L12 Pt3Sn [Pm-3m] by HISS → DOS near EF (about ±0.2 eV) 0.216 states/eV per atom, ⟨vF⟩ 4.209 10⁵ m/s
V5S8 (pentavanadium octasulfide) [#12], +1.5% biaxial strain in the (100) plane by r²SCAN → distance from sulfur to the furthest atom in its first coordination sphere 2.525 Å, relative change in the (100) interplanar spacing -0.730 %
TaFePt2 [#139], spins up-up-down by PBEsol → total magnetic moment per atom 0.17 μB/atom
CoRu [#164], on the lattice of CoFe by LDA → total magnetic moment per atom 0.46 μB/atom
Sc3GaAl2N6 [#8] by SCAN → mh* (harmonic average over directions) 0.624 mₑ
ZnSc2GeO6 [#123] by MACE-MPA-0 (machine-learned potential) → lowest zone-centre optic mode frequency (negative when imaginary) -291.9 cm⁻¹
Ba2TlPCl2 [#187], -0.75% uniaxial strain along [1-100] by rev-vdW-DF2 → lowest zone-centre optic mode frequency (negative when imaginary) 24.24 cm⁻¹
GaAl4P2As3 [I-4m2] by PBEsol+D3(BJ) (remark: doubtful) → electron effective mass m* 0.32 mₑ
beta-cristobalite SiO2 [I-42d], +6.75% shear strain between [100] and [001] by HSE06+BSE → binding energy Eb of the lowest-energy direct exciton 1.307 eV, 589 nm refractive index with excitonic contributions included 1.522; vs measured: unstrained SiO2 (α-quartz, P3121): exciton binding energy = 0.6 eV (single crystal, approximate, absorption edge minus first exciton peak), refractive index = 1.5442 (at 589.2 nm)
Ti8SnGeN4O2 [#44], -3.6% biaxial strain in the (001) plane, other dimensions held by PBEsol → calculated band-gap energy 0.00 eV
TaRh2 [#71] by RPA@r2SCAN → ΔHf -0.42 eV atom⁻¹
C4H8N10O8 [P-1], +1.5% biaxial strain in the (001) plane by r²SCAN → calculated band-gap energy 2.86 eV
BaCaMg2Bi4 [#74] by PBEsol → volume 31.2 Å³/atom
Ni3Ga [#139] by PBEsol → bulk modulus B 208 GPa
PtPd2Au [#123] by PBEsol → ΔHf -0.04 eV atom⁻¹
Mn2Co5Pt [P4mm] by vdW-DF2 → volume 13.1 Å³/atom